DFT results

4H-SiC (P63mc), F on C's site next to Ge on Si's site, 4H polytype, charge 0, spin 1/2, on the hexagonal site of Si and the quasi-cubic site of C, about C1 symmetry, nucleus: Si with 4 C at 1.89 to 1.90 Å, 2.66 Å from the atom with the most spin; DD-PBE0 on HSE06 geometries; net spin on the atom (in its Voronoi cell): 0.066 electrons
monoclinic ZrO2 (P21/c), Rh on Zr's site, charge -2, spin 1/2, about C1 symmetry, nucleus: Rh with 5 O at 2.02 to 2.19 Å, part of the defect and with the most spin; DD-PBE0 on HSE06 geometries (remark: this charge is never the stable one); net spin on the atom (in its Voronoi cell): 0.810 electrons
germanium, Bi-C pair (Bi(Ge)–C(Ge)), at the measured lattice, charge 0, spin 1/2, about C3v symmetry, nucleus: Ge with 4 Ge at 2.45 Å, 10.5 Å from the atom with the most spin, mean of 3 alike; r²SCAN on HSE06 geometries; net spin on the atom (in its Voronoi cell): 0.009 electrons
sinoite (disilicon dinitride oxide), Sc replacing Si (Sc(Si)), charge +1, spin 1, about C1 symmetry, nucleus: Sc with 1 O at 1.85 Å and 4 N at 1.97 to 2.87 Å, part of the defect, 2.17 Å from the atom with the most spin; hybrid DFT (HSE06); net spin on the atom (in its Voronoi cell): -0.009 electrons; net s spin on the atom (in its PAW sphere): -0.003 electrons; net p spin on the atom (in its PAW sphere): -0.003 electrons; net d spin on the atom (in its PAW sphere): -0.014 electrons
monoclinic HfO2 (P21/c), F on O's site next to La on Hf's site, charge +1, spin 1/2, on the O site with 3 Hf at a mean 2.08 Å, about C1 symmetry, nucleus: La with 6 O at 2.28 to 2.43 Å and 1 F at 2.32 Å, part of the defect, 2.35 Å from the atom with the most spin; PBEsol on HSE06 geometries; net spin on the atom (in its Voronoi cell): 0.029 electrons
wurtzite AlN (P63mc), Au on Al's site, charge +1, spin 3/2, about C3v symmetry, nucleus: Au with 4 N at 2.11 to 2.12 Å, part of the defect and with the most spin; hybrid DFT (HSE06); net spin on the atom (in its Voronoi cell): 0.799 electrons; net s spin on the atom (in its PAW sphere): -0.042 electrons; net p spin on the atom (in its PAW sphere): 0.164 electrons; net d spin on the atom (in its PAW sphere): 0.631 electrons
gallium(III) arsenide, Ir replacing Ga (Ir(Ga)), charge +1, spin 1/2, about C3v symmetry, nucleus: Ga with 4 As at 2.45 to 2.46 Å, 7.97 Å from the atom with the most spin, mean of 3 alike; r²SCAN on HSE06 geometries (remark: sensitive to the k-mesh); net spin on the atom (in its Voronoi cell): 0.006 electrons
zircon-type hafnium orthosilicate, Zn replacing Hf (Zn(Hf)), charge -1, spin 1/2, about Cs symmetry, nucleus: Si with 4 O at 1.57 to 1.67 Å, 1.67 Å from the atom with the most spin; DD-PBE0 on HSE06 geometries (remark: this charge is never the stable one); net spin on the atom (in its Voronoi cell): -0.014 electrons
HfZrO4 (Pc), C on O's site next to La on Zr's site, polar orthorhombic phase, Hf and Zr in alternate (001) planes, charge 0, spin 1/2, on the O site with 1 Hf and 2 Zr at a mean 2.11 Å, about C1 symmetry, nucleus: La with 7 O at 2.33 to 2.97 Å and 1 C at 2.53 Å, part of the defect, 2.53 Å from the atom with the most spin; PBEsol on HSE06 geometries; net spin on the atom (in its Voronoi cell): 0.029 electrons
gallium(III) phosphide, P on the Ga site (P(Ga)), charge -1, spin 1/2, about C3v symmetry, nucleus: Ga with 4 P at 2.35 to 2.36 Å, 6.93 Å from the atom with the most spin, mean of 3 alike; DD-PBE0 on HSE06 geometries; net spin on the atom (in its Voronoi cell): 0.004 electrons
diamond cubic Si (Fd-3m), S on Si's site next to interstitial Ni, charge +1, spin 1/2, about C1 symmetry, nucleus: Ni with 1 S at 2.22 Å and 5 Si at 2.28 to 2.57 Å, part of the defect and with the most spin; DD-PBE0 on HSE06 geometries; net spin on the atom (in its Voronoi cell): 0.192 electrons
gallium(III) nitride, Mn-H pair (Mn(Ga)–H(i)), charge 0, spin 5/2, about C3v symmetry, nucleus: Mn with 1 H at 1.90 Å and 4 N at 2.00 to 2.46 Å, part of the defect and with the most spin; r²SCAN on HSE06 geometries; net spin on the atom (in its Voronoi cell): 4.307 electrons
hexagonal lanthanum(III) oxide (P-3m1, trigonal), Hf-N pair (Hf(La)–N(O)), charge +1, spin 1/2, on the O site with 6 La at a mean 2.73 Å, about C1 symmetry, nucleus: La with 6 O at 2.35 to 2.75 Å and 1 N at 2.82 Å, 2.82 Å from the atom with the most spin; PBEsol on HSE06 geometries (remark: this charge is never the stable one); net spin on the atom (in its Voronoi cell): 0.013 electrons
indium(III) phosphide, Mn replacing In (Mn(In)), charge -1, spin 5/2, about Td symmetry, nucleus: P with 4 In at 2.56 Å, 10.55 Å from the atom with the most spin, mean of 12 alike; hybrid DFT (HSE06); net spin on the atom (in its Voronoi cell): 0.001 electrons
sapphire (aluminium oxide), interstitial Co atom (Co(i)), charge +1, spin 1, about S6 symmetry, nucleus: Al with 6 O at 1.84 to 1.97 Å, 3.68 Å from the atom with the most spin, mean of 6 alike; hybrid DFT (HSE06); net spin on the atom (in its Voronoi cell): 0.002 electrons; net p spin on the atom (in its PAW sphere): 0.001 electrons
carbon (Fd-3m, cubic), Mg-Si pair (Mg(C)–Si(C)), charge -1, spin 1/2, about Cs symmetry, nucleus: C with 4 C at 1.51 to 1.55 Å, 4.41 Å from the atom with the most spin, mean of 2 alike; r²SCAN on HSE06 geometries; net spin on the atom (in its Voronoi cell): 0.011 electrons